Simulation summary

With LDA, we obtain for lithium aluminum sulfide (LiAlS₂) (space group R3̄m, No. 166) a TD-DFT optical penetration depth δ_p at λ = 30.4 nm of 394.7 nm, a TD-DFT optical penetration depth δ_p at λ = 58.4 nm of 18.6 nm, a reflectance at a wavelength of 30.4 nm from time-dependent density functional theory of 0.25 %, a reflectance at a wavelength of 58.4 nm from time-dependent density functional theory of 12.5 % and an absorption length ratio L_abs(30.4 nm)/L_abs(58.4 nm) of 21.2.
With r²SCAN, we obtain for intermetallic TiCuAl₂ (space group P4/mmm, No. 123) a TD-DFT optical penetration depth δ_p at λ = 30.4 nm of 20.5 nm, a TD-DFT optical penetration depth δ_p at λ = 58.4 nm of 35.3 nm, a reflectance at a wavelength of 30.4 nm from time-dependent density functional theory of 0.41 % and a reflectance at a wavelength of 58.4 nm from time-dependent density functional theory of 4.4 %.
Calculations on MgBeCl4 (space group I-4) with LDA yield a TD-DFT optical penetration depth δ_p at λ = 30.4 nm of 386.9 nm, a TD-DFT optical penetration depth δ_p at λ = 58.4 nm of 12.7 nm, a reflectance at a wavelength of 30.4 nm from time-dependent density functional theory of 0.25 %, a reflectance at a wavelength of 58.4 nm from time-dependent density functional theory of 7.6 % and an absorption length ratio L_abs(30.4 nm)/L_abs(58.4 nm) of 30.4.
Calculations on vacancy-ordered double perovskite Cs₂TeCl₆ (space group Fm3̄m, No. 225) with LDA yield a TD-DFT optical penetration depth δ_p at λ = 30.4 nm of 85.9 nm, a TD-DFT optical penetration depth δ_p at λ = 58.4 nm of 12.2 nm, a reflectance at a wavelength of 30.4 nm from time-dependent density functional theory of 0.27 %, a reflectance at a wavelength of 58.4 nm from time-dependent density functional theory of 10.9 % and an absorption length ratio L_abs(30.4 nm)/L_abs(58.4 nm) of 7.0.
With LDA, we obtain for magnesium manganese sulfide (MgMnS₄) (space group P2₁/c, No. 14) a TD-DFT optical penetration depth δ_p at λ = 30.4 nm of 138.9 nm, a TD-DFT optical penetration depth δ_p at λ = 58.4 nm of 16.9 nm, a reflectance at a wavelength of 30.4 nm from time-dependent density functional theory of 0.23 %, a reflectance at a wavelength of 58.4 nm from time-dependent density functional theory of 11.7 % and an absorption length ratio L_abs(30.4 nm)/L_abs(58.4 nm) of 8.2.
With LDA, we obtain for intermetallic V₂MoRh₉ (space group R3m, No. 160) a TD-DFT optical penetration depth δ_p at λ = 30.4 nm of 10.3 nm, a TD-DFT optical penetration depth δ_p at λ = 58.4 nm of 4.2 nm, a reflectance at a wavelength of 30.4 nm from time-dependent density functional theory of 1.87 % and a reflectance at a wavelength of 58.4 nm from time-dependent density functional theory of 27.4 %.
With LDA, we obtain for Cs2CrCl6 (space group Fm-3m) a TD-DFT optical penetration depth δ_p at λ = 30.4 nm of 151.8 nm, a TD-DFT optical penetration depth δ_p at λ = 58.4 nm of 9.4 nm, a reflectance at a wavelength of 30.4 nm from time-dependent density functional theory of 0.39 %, a reflectance at a wavelength of 58.4 nm from time-dependent density functional theory of 12.9 % and an absorption length ratio L_abs(30.4 nm)/L_abs(58.4 nm) of 16.2.
With r²SCAN, we obtain for rhenium aluminum silicide (Re₂AlSi) (space group P4/mmm, No. 123) a TD-DFT optical penetration depth δ_p at λ = 30.4 nm of 57.3 nm, a TD-DFT optical penetration depth δ_p at λ = 58.4 nm of 8.2 nm, a reflectance at a wavelength of 30.4 nm from time-dependent density functional theory of 0.29 % and a reflectance at a wavelength of 58.4 nm from time-dependent density functional theory of 40.8 %.
With LDA, we obtain for beryllium aluminum carbide (Be₄AlC₃) (space group R3̄m, No. 166) a TD-DFT optical penetration depth δ_p at λ = 30.4 nm of 57.0 nm, a TD-DFT optical penetration depth δ_p at λ = 58.4 nm of 10.8 nm, a reflectance at a wavelength of 30.4 nm from time-dependent density functional theory of 0.91 % and a reflectance at a wavelength of 58.4 nm from time-dependent density functional theory of 30.9 %.
Calculations on alpha-NaAlO2 (space group R-3m) with LDA yield a TD-DFT optical penetration depth δ_p at λ = 30.4 nm of 19.2 nm, a TD-DFT optical penetration depth δ_p at λ = 58.4 nm of 7.5 nm, a reflectance at a wavelength of 30.4 nm from time-dependent density functional theory of 0.59 % and a reflectance at a wavelength of 58.4 nm from time-dependent density functional theory of 15.9 %.
Calculations on Li4SCl2 (space group R-3m) with r²SCAN yield a TD-DFT optical penetration depth δ_p at λ = 30.4 nm of 612.0 nm, a TD-DFT optical penetration depth δ_p at λ = 58.4 nm of 19.6 nm, a reflectance at a wavelength of 30.4 nm from time-dependent density functional theory of 0.14 %, a reflectance at a wavelength of 58.4 nm from time-dependent density functional theory of 5.1 % and an absorption length ratio L_abs(30.4 nm)/L_abs(58.4 nm) of 31.3.
With LDA, we obtain for cesium rubidium aluminum chloride (Cs₂RbAlCl₆) (space group Fm3̄m, No. 225) a TD-DFT optical penetration depth δ_p at λ = 30.4 nm of 141.2 nm, a TD-DFT optical penetration depth δ_p at λ = 58.4 nm of 12.6 nm, a reflectance at a wavelength of 30.4 nm from time-dependent density functional theory of 0.40 %, a reflectance at a wavelength of 58.4 nm from time-dependent density functional theory of 6.8 % and an absorption length ratio L_abs(30.4 nm)/L_abs(58.4 nm) of 11.2.